With HISS, we obtain for the O_i-O_i associate in monoclinic InGaZnO4 (IGZO) in P2/m (cation-ordered cell, M = 1 μB at charge -1, M = 0 μB at charge -2) (remark: one charge is never the lowest (negative U); the pair isn't bound at some charges; such values missed their lab check) a Franck–Condon relaxation energy in charge state -1 after a vertical transition from charge state -2 of 1.33 eV, a HR factor, q = -1, starting at the q = -2 geometry of 37, an effective phonon energy ħΩ in charge state -1, along the -1/-2 configuration coordinate of 32 meV, a Franck–Condon relaxation energy in charge state -2 after a vertical transition from charge state -1 of 1.51 eV, a HR factor, q = -2, starting at the q = -1 geometry of 40 and an effective phonon energy ħΩ in charge state -2, along the -1/-2 configuration coordinate of 35 meV.